Calculated properties

Compound; Space group; System; Functional; Remark; Result
HfPt5Si; P4/mmm; -; DFT-r2SCAN; -; "zz component of the Hf electric-field-gradient tensor in its principal axis system -1.07 ×10²¹ V/m²; Hf NQCC (absolute value) 87.1 MHz; highest Hf NQR frequency 18.7 MHz"
Pd2AuAl3; P4/mmm; -; DFT-r2SCAN; -; "zz component of the Au electric-field-gradient tensor in its principal axis system -3.80 ×10²¹ V/m²; asymmetry parameter of the electric field gradient at Au 0.00"
AgBiS2; R-3m; interstitial H; DFT-HSE06; -; "(+1/−1) charge transition level above the VBM 0.92 eV; (+1/−1) charge transition level below the CBM 0.18 eV"
Zn(0001) on Al-ended Ti3AlC2(0001) (312 MAX structure); -; -; r²SCAN+rVV10; -; metal–substrate work of adhesion W_a (not exceeding 2σ_metal) 1.32 J/m2
gallium phosphide (100)/Ga2AsP(001) [zincblende (100)] junction, lattice match 4; -; -; r²SCAN+rVV10; -; "W_sep 2.61 J/m2; interface dipole 0.10 eV"
Al2AuAgCa; Imm2, #44; Mössbauer hyperfine parameters of 197Au; DFT-r2SCAN; -; "Mössbauer quadrupole splitting of gold -1.86 mm/s; zz component of the Au electric-field-gradient tensor in its principal axis system -17.5 ×10²¹ V/m²; asymmetry parameter of the electric field gradient at Au 0.03"
orthorhombic lanthanum disulfide; -; -; HSE06+SOC; -; undoped Seebeck coefficient at 600 K in the density-of-states scattering model -1033 μV K⁻¹
Al3Au2PdZr3; P-62m, #189; Mössbauer hyperfine parameters of 197Au; DFT-r2SCAN; -; "Mössbauer quadrupole splitting of gold -1.76 mm/s; zz component of the Au electric-field-gradient tensor in its principal axis system -16.6 ×10²¹ V/m²; asymmetry parameter of the electric field gradient at Au 0.00"
HfO2 (hafnia); Pca2_1, #29; -; DFT-r2SCAN; -; electron-polaron mass m_pol 5.4 m₀
SnAuAs2; C2/m, #12; -; DFT-r2SCAN; -; "zz component of the Au electric-field-gradient tensor in its principal axis system -20.6 ×10²¹ V/m²; asymmetry parameter of the electric field gradient at Au 0.57; Au NQCC (absolute value) 273 MHz; highest Au NQR frequency 144 MHz"
SrSnIrO6; P-31c; 193Ir Mössbauer spectrum; DFT-r2SCAN; -; "Mössbauer quadrupole splitting of iridium 0.34 mm/s; zz component of the Ir electric-field-gradient tensor in its principal axis system 2.16 ×10²¹ V/m²; asymmetry parameter of the electric field gradient at Ir 0.37"
rhombohedral bismuth triiodide; -; -; r²SCAN+rVV10; -; "square root of the mean-square displacement (MSD) of Bi along an axis normal to c at 298 K 0.143 Å; square root of the mean-square displacement (MSD) of I along an axis normal to c at 298 K 0.166 Å"
hafnium trisulfide/BiITe heterobilayer; -; -; r²SCAN+rVV10 with HSE06 band edges; -; CBO (HfS3 relative to BiITe) 0.129 eV
KHg(BC3N3)(CN); P21/c; -; DFT-r2SCAN; -; "zz component of the Hg electric-field-gradient tensor in its principal axis system -95.2 ×10²¹ V/m²; asymmetry parameter of the electric field gradient at Hg 0.01"
PtRh5Ni2; I4/mmm, #139; -; r²SCAN+SOC; -; "orbital contribution to the Ni magnetic moment with spins oriented along the c axis 0.041 μ_B; orbital contribution to the Pt magnetic moment with spins oriented along the c axis 0.068 μ_B; orbital moment of Pt for a-axis magnetisation 0.048 μ_B"
Au2AgHf; Pmmn, #59; -; DFT-r2SCAN; -; "zz component of the Hf electric-field-gradient tensor in its principal axis system 2.89 ×10²¹ V/m²; asymmetry parameter of the electric field gradient at Hf 0.23; Hf NQCC (absolute value) 235 MHz; highest Hf NQR frequency 50.2 MHz"
PaAu2K2Te4; C2/m, #12; -; r²SCAN+rVV10; -; "Au NQCC (absolute value) 554 MHz; highest Au NQR frequency 281 MHz"
EuHI; P4/nmm, #129; -; r²SCAN+SOC; -; "magnetocrystalline anisotropy energy per unit volume 1.08 MJ/m³; magnetic anisotropy energy (MAE) 0.50 meV per magnetic atom; anisotropy field 2.4 T; κ (magnetic hardness) 1.05; theoretical maximum energy product 243 kJ/m³"
Fe3MnZr2; R-3m, #166; -; r²SCAN+SOC; -; "orbital contribution to the Zr magnetic moment with spins oriented along the c axis -0.018 μ_B; orbital contribution to the Mn magnetic moment with spins oriented along the c axis -0.003 μ_B; orbital contribution to the Fe magnetic moment with spins oriented along the c axis 0.044 μ_B; orbital moment of Zr for a-axis magnetisation -0.020 μ_B; orbital moment of Mn for a-axis magnetisation 0.005 μ_B; orbital moment of Fe for a-axis magnetisation 0.042 μ_B"
SrF3; Cmcm, #63; -; DFT-r2SCAN; -; "rate of change of the band gap with pressure 6.4 meV/GPa; calculated band-gap deformation potential dE_g/d ln V -0.39 eV; calculated dE_g^dir/d ln V -0.09 eV; volume scaling exponent of the magnetic moment 0.04"
Ir2FeY2; Immm, #71; Mössbauer hyperfine parameters of 193Ir; DFT-r2SCAN; -; "Mössbauer quadrupole splitting of iridium -5.23 mm/s; zz component of the Ir electric-field-gradient tensor in its principal axis system -32.7 ×10²¹ V/m²; asymmetry parameter of the electric field gradient at Ir 0.48"
Au2(SeO3)2(SeO4); Cmc21; -; r²SCAN+rVV10; -; "zz component of the Au electric-field-gradient tensor in its principal axis system -3.78 ×10²¹ V/m²; asymmetry parameter of the electric field gradient at Au 0.38; Au NQCC (absolute value) 50.0 MHz; highest Au NQR frequency 25.6 MHz"
Au2Hf4CN; P-3m1, #164; Mössbauer hyperfine parameters of 197Au; DFT-r2SCAN; -; "Mössbauer quadrupole splitting of gold -5.27 mm/s; zz component of the Au electric-field-gradient tensor in its principal axis system -49.6 ×10²¹ V/m²; asymmetry parameter of the electric field gradient at Au 0.00"
Ba3SiO5; I4/mcm; Al on Si's site, in the growth that favours it most; r²SCAN with HSE06 band edges; further charges may be stable; "ΔE_f(q = 0) with the Fermi energy at the VBM 0.34 eV; ΔE_f(q = -1) with the Fermi energy at the VBM 1.10 eV"